| formula | symmetry | case | functional | remark | result |
|---|---|---|---|---|---|
| h-boron nitride | - | magnesium-vacancy pair (MgB–VN), at the measured lattice, charge +1, spin 1/2, about Cs symmetry, nucleus: N with 3 B at 1.44 to 1.45 Å, 2.45 Å from the atom with the most spin, mean of 2 alike | r2SCAN on HSE06 geometries | - | ¹⁴N quadrupole coupling constant e²qQ/h 0.25 MHz; site spin magnetisation (Voronoi-cell integration) 0.029 electrons |
| N on O's site near the interface of amorphous HfO2 on amorphous In3GaZn2O8 | - | 6.4 Å into the amorphous In3GaZn2O8 from interface 1, at a site bonded to 1 Ga + 2 In + 1 Zn | HISS | one site in one model; the glass itself may hold the carrier; includes a wider rearrangement of the stack; the same calculation in HSE06 missed its lab check | (+2/-1) charge transition level above the a-In3GaZn2O8 VBM 2.45 eV |
| molybdenum mononitride | Pnma | scandium diffusion via vacancies, Mo-site substitution plus Mo vacancy, b < c < a cell convention | PBEsol on r2SCAN geometries | not checked against measurements; the perfect host can distort, which makes this less sure; a structure wasn't relaxed in its final electronic state; activation energies built on it missed their lab check | migration energy in the (100) plane 3.18 eV; upper bound on the migration barrier for three-dimensional diffusion 3.66 eV; highest saddle-point energy for solute jumps, relative to the most stable solute–vacancy pair 2.23 eV |
| rutile (titanium(IV) oxide) | - | substitutional osmium on the titanium site (OsTi), net magnetization 2 μB (q = +2), 3 μB (q = +1) | DD-r2SCAN | depends on the cell's size; such values missed their lab check | vertical emission energy for radiative electron capture at charge state +2 1.35 eV; vertical absorption energy for exciting an electron from the defect at charge +1 to the conduction band 2.95 eV |
| corundum (aluminum(III) oxide) | - | carbon-chlorine pair (CAl–ClO), charge state +1, C1 symmetry | DFT (r2SCAN) | - | smallest bond length r(C–O) at the defect centre 1.357 Å; total spin magnetic moment 1 Bohr magnetons |
| bare m-HfO2(-111) surface | - | N atom (in C8H24N4Ta; bonded to 2 C and Ta; N-C 1.46 Å, N-Ta 1.99 Å) of the adsorbed product of the step Ta(NMe2)5 → Ta(NMe2)4* + NMe2*, adsorbed at an areal density of 0.76/nm² | r2SCAN ΔSCF on r2SCAN+rVV10 geometries | not checked against measurements; the product may have lower forms | N 1s core-level shift vs. N bonded to 2 C and Ta in gas-phase Ta(NMe2)5, averaged over 5 such atoms 0.92 eV; ΔBE_initial(N 1s) vs. N bonded to 2 C and Ta in gas-phase Ta(NMe2)5, 5-atom mean 1.93 eV; final-state effect in the N 1s core-level binding energy shift with respect to N coordinated to 2 C and Ta in gas-phase PDMAT, averaged over 5 such atoms -1.01 eV |
| Mo_Al near the interface of monolayer MoS2 capped with amorphous Al2O3 | - | 2.0 Å from interface 1 in a-Al2O3, coordinated by 4 O | HSE06+D3(BJ) | one site in one model; includes a wider rearrangement of the stack; the defect moves or rebonds away from this site; not converged with the cell's size; this method missed its lab check; includes rebonding | vertical +1 → +2 transition level above the valence band maximum of monolayer MoS2 0.34 eV; E_relax after vertical transition (+1 → +2) 1.30 eV; mass-weighted atomic displacement on charge capture or emission, ΔQ (+2/+1) 5.7 amu^½ Å |
| bare CoSi2(111), ending in a Si-Co-Si trilayer | - | ordered monolayer of the phosphonic acid C18H39O3P (R-PO(OH)2 → RPO3H* + ½ H2, R = octadecyl), packing density 3.28 molecules/nm², 2 per supercell | r2SCAN+rVV10 on rev-vdW-DF2 geometries | this kind of calculation missed its lab check; such changes were mostly too negative | work function shift ΔΦ on coating -1.33 eV |
| In adatom on freestanding pristine 1H-WSe2 monolayer, biaxially stretched by 4% | - | - | rev-vdW-DF2 on r2SCAN+rVV10 geometries | the same calculation in r2SCAN+rVV10 missed its lab check | binding strength at the deepest site, measured from the isolated atom (positive if bound) 1.25 eV; transition-state energy relative to the isolated atom, for passage through the sheet 2.60 eV |
| α-PdCl2 (110) | - | ligand transfer Cl* + Hacac → acac* + HCl, which hands acac to a top Pd atom (originally bonded to 4 Cl), surface unit cell of 1.55 nm² | r2SCAN+rVV10 | the saddle may be that of another motion | ZPE correction to the activation energy from the adsorbed state -0.14 eV; ZPE(TS) − ZPE(separated reactants) -0.14 eV |
| sinoite (disilicon dinitride oxide) | - | aluminum-nitrogen pair (AlSi–NO), ground-state structure at each charge state q | hybrid DFT (HSE06) | the pair may not be bound; the supercell may bias an open shell's anisotropy; not checked against measurements | rate of change of the formation energy with equibiaxial tensile strain in (001), charge -1, Fermi level at the top of the valence band -189 meV/%; linear coefficient of E_f(ε) for uniaxial stress in the [100] direction, ε > 0 in tension, charge state -1, εF at the VBM -91 meV/% |
| encounter complex of RuF5 and (CH3)2NNH2 in the gas-phase protolysis yielding Ru(CH3N(CH3)NH)F4 and HF | - | multiplicity = 4 | ωB97X-D3(BJ) | spin-contaminated | distance between the Ru and F atoms whose bond is broken in the reaction 2.07 Å; Ru–F Mayer BO (bond cleaved in the reaction) 0.50; distance between the H and N atoms whose bond is broken in the reaction 1.04 Å; H–N Mayer BO (bond cleaved in the reaction) 0.88; Ru–N distance (bond formed in the reaction) 3.48 Å; Mayer bond order of the Ru–N bond formed in the reaction 0.00 |
| interstitial O in the subsurface of Al-terminated Al3Ta(110) | - | 1.4 O atoms/nm², lowest-energy site 2.15–5 Å below the surface | r2SCAN+rVV10 on rescaled rev-vdW-DF2 geometries | the same calculation in rev-vdW-DF2 missed its lab check on pure metals | absorption energy (O referenced to gas-phase H2O − H2, negative = exothermic) 0.67 eV; E_rel with respect to O_ads 2.33 eV |
| rock salt magnesium monoxide | - | boron-scandium pair (BMg–ScMg), charge -1, spin 1/2, about Cs symmetry, nucleus: O with 5 Mg at 2.05 to 2.21 Å and 1 Sc at 2.13 Å, 2.96 Å from the atom with the most spin | DD-PBE0 on HSE06 geometries | - | ¹⁷O isotropic hyperfine coupling constant -18.7 MHz; ¹⁷O anisotropic HFCC A_aniso (A∥ = A_iso + 2A_aniso) -4.31 MHz; nuclear quadrupole coupling constant of ¹⁷O -1.26 MHz; site spin magnetisation (Voronoi-cell integration) 0.032 electrons |
| a-In–Ga–Zn–O with cation ratio In:Ga:Zn = 10:1:1 | - | O atom (bonded to 1 In and 3 Zn; 3.45 Å from the defect) at an O vacancy holding one H (charge +1; as H on metal; the missing O was bonded to 3 In and 1 Zn; nearest metals In at 2.2 Å, In at 2.3 Å, Zn at 2.7 Å, In at 2.7 Å and Zn at 3.6 Å) | HSE06 on r2SCAN geometries | such values missed their lab check; a learned potential made the glass | oxygen-17 quadrupolar coupling C_Q -2.65 MHz |
| NiF2(110) | - | reaction Ni* + F* + Zn(C2H5)2(g) → Ni(C2H5)* + ZnF(C2H5)(g) at a top Ni atom (originally bonded to 5 F), surface unit cell of 1.20 nm² | r2SCAN+rVV10 | not checked against measurements | ligand uptake energy (negative = exothermic) 0.94 eV |
| amorphous In-Ga-Zn oxide (In:Ga:Zn = 2:3:1) | - | In atom (neighbours O at 2.10, 2.11, 2.14, 2.16, 2.31 and 2.37 Å; nearest metal In at 2.99 Å; 4.02 Å from the defect) at an O vacancy with one H 3.3 Å away (charge 0; as H on metal; the missing O was bonded to 2 In, 1 Ga and 1 Zn; the metals nearest to the vacant site are In at 1.9 Å, In at 2.0 Å, In at 2.6 Å, In at 2.8 Å and Ga at 3.4 Å) | HSE06 on r2SCAN geometries | a learned potential made the glass; this form is never the stable one in HSE06 | site-projected s spin magnetisation (PAW sphere) 0.003 electrons; p spin population ρp inside the atom's PAW sphere 0.000 electrons; d component of the site-projected spin magnetisation (PAW sphere) 0.000 electrons |
| amorphous ZrO2 between TiN(001) electrodes with 5.2 more O per nm² | - | Ti atom (bonded to 6 N at 1.78 to 2.40 Å; bonded to the added N; in the electrode's outer plane) at N on O's site (2.0 Å into the amorphous ZrO2 from the electrode's outer plane) in a stack | PBEsol ΔSCF on r2SCAN geometries | atoms' shifts narrowly missed their lab check; one small model of the interface | Ti 2p3/2 BE (vs. EF, calibrated to one measured line) 455.84 eV; Ti 2p core-electron binding energy (CEBE) minus its mean inside the electrode without the defect 0.31 eV; titanium 2p chemical shift excluding final-state screening, referred to the average photoemission line inside the electrode when the defect is not present -0.24 eV; contribution of final-state effects to the titanium 2p XPS shift from the mean peak position inside the electrode of the defect-free system 0.55 eV |
| polar orthorhombic (Pca21) HfO2 with Cr on 12.5% of the cation sites and compensating vacancies on 3.12% of the O sites | - | stress-free, one quasi-random Hf28Cr4O62 cell, uniform polarization reversal through the tetragonal structure | r2SCAN+rVV10 | the tetragonal structure is distorted | V/N_cation at the transition state 32.92 Å3; calculated band-gap energy (at the transition state) 2.2 eV |
| HfZrO4 | Pc | W on Hf's site next to a vacancy of O, polar orthorhombic phase, Hf and Zr in alternate (001) planes, charge -1, spin 1/2, on the O site with 1 Hf and 2 Zr at a mean 2.11 Å, about C1 symmetry, nucleus: Zr with 6 O at 2.15 to 2.40 Å and 1 W at 2.81 Å, 2.81 Å from the atom with the most spin | DD-PBE0 on HSE06 geometries | this charge is never the stable one; the ground state is unsure | site spin magnetisation (Voronoi-cell integration) -0.033 electrons |
| Hf(CH3O)* → Hf* + CH3O* (HfSi(210), b < c < a, Si-terminated) | - | - | rev-vdW-DF2 | this method missed its lab check; the saddle has no imaginary mode on a rigid slab | ETS − EIS, with the adsorbed reactant as initial state 1.50 eV |
| 3C-carborundum | F-43m | substitutional chromium on the silicon site (CrSi), 3C polytype, charge +1, spin 1/2, about D2d symmetry, nucleus: C with 4 Si at 1.88 to 1.90 Å, 4.74 Å from the atom with the most spin, mean of 4 alike | r2SCAN on HSE06 geometries | in a test radical the isotropic part was over 25% off the all-electron value | carbon-13 contact hyperfine coupling -1.51 MHz; ¹³C anisotropic hyperfine parameter b (A∥ = a + 2b) -0.59 MHz |
| vanadium in place of an titanium atom in amorphous Ti42Si8N50 | - | averaged over the different sites | DFT (r2SCAN) | not checked against measurements; a learned potential made the glass; sites were chosen for an easy hop of the host's atom | solute–vacancy binding energy for an adjacent Ti vacancy (positive = attraction) -0.02 eV |
| O_i in a-In-Ga-O (In:Ga = 3:1) | - | at a site where it rests at charge 0 as a peroxide ion, with O bonded to In at 2.16 Å, In at 2.25 Å, In at 2.45 Å, and O bonded to Ga at 2.01 Å, In at 2.10 Å | DFT (r2SCAN) | a learned potential made the glass; not checked against measurements, and a related check on crystals missed; a single hole may be bound too weakly; one site in one model; a lower form of another sort isn't counted | (-/2-) charge transition level below the CBM 1.15 eV; (-/2-) charge transition level above the VBM 0.12 eV |